Task: estimate the DFT-r2SCAN result for Sr3Al2P4 (C2/c).
Answer: G 33 GPa and Young's modulus 83 GPa

Q: What does DFT-r2SCAN give for tetragonal MnZr2Ge2 (P4/mbm)?
A: The G is 75 GPa and the Young's modulus is 186 GPa.

Task: estimate the r2SCAN+rVV10 result for SbSCl (R3m).
Answer: G 12 GPa and Young's modulus 31 GPa

Q: What does r2SCAN+rVV10 give for hexagonal AlP (P63mc)?
A: The G is 50 GPa and the Young's modulus is 128 GPa.

Task: estimate the r2SCAN+U result for orthorhombic perovskite VCaO3.
Answer: G 96 GPa and Young's modulus 246 GPa

Q: What does r2SCAN+rVV10 give for orthorhombic Na5PS4Br2 (Amm2)?
A: The G is 7 GPa and the Young's modulus is 20 GPa.

Task: estimate the DFT-r2SCAN result for orthorhombic NiVB (Pnma).
Answer: G 179 GPa and Young's modulus 443 GPa

Task: estimate the DFT-r2SCAN result for orthorhombic HfGdKO4 (Cmcm).
Answer: G 66 GPa and Young's modulus 173 GPa

Task: estimate the DFT-r2SCAN result for Li4MgZr3N6 (R-3m).
Answer: G 124 GPa and Young's modulus 293 GPa

Q: What does r2SCAN+rVV10 give for triclinic Li18As6O25 (P1)?
A: The G is 37 GPa and the Young's modulus is 95 GPa.

Q: What does DFT-r2SCAN give for orthorhombic MoCu3AsSe3 (Pma2)?
A: The G is 26 GPa and the Young's modulus is 65 GPa.

Task: estimate the DFT-r2SCAN result for RbAcTa2O7 (P4/mmm).
Answer: G 30 GPa and Young's modulus 81 GPa

Q: What does DFT-r2SCAN give for Ni3GeSi5 (P3m1)?
A: The G is 55 GPa and the Young's modulus is 146 GPa.

Q: What does DFT-PBEsol give for triclinic ordered CuW0.5Mo0.5O4 (P-1)?
A: The G is 51 GPa and the Young's modulus is 130 GPa.

Task: estimate the r2SCAN+U result for Cu2MoO4 (C2/c).
Answer: G 28 GPa and Young's modulus 74 GPa

Q: What does DFT-r2SCAN give for TiSn3Ge4O12 (P-1)?
A: The G is 25 GPa and the Young's modulus is 61 GPa.